Formula; Space group; System; Theory; Remark; Room-temperature resistivity [micro-ohm cm]
Hf2ZrVN4; P3m1; on the lattice of Hf2ZrTaN4; r2SCAN; -; 114.1
Ta2Nb2CN3; Amm2; -; r2SCAN; -; 23.8
Zr2TiAu; #131; -; r2SCAN; -; 56.9
BaMg2PtAu; #107; -; PBEsol; -; 12.7
Ti2WGe2Si4; #21; -; r2SCAN; -; 18.5
TaW2Mo; #12; -; r2SCAN; -; 4.5
NbNiAs; #189; using the MoNiAs cell parameters; PBEsol; -; 47.5
AgSn2; I4/mcm; on the lattice of AgIn2; PBEsol; -; 14.9
NbCu; #123; -; PBEsol; -; 12.9
Hf3NbC4; #123; -; PBEsol; -; 19.0
CaLa2InN; #123; using the SrLa2InN cell parameters; r2SCAN; doubtful; 98.0
MgLaZn2Ge2; P-3m1; -; r2SCAN; -; 25.2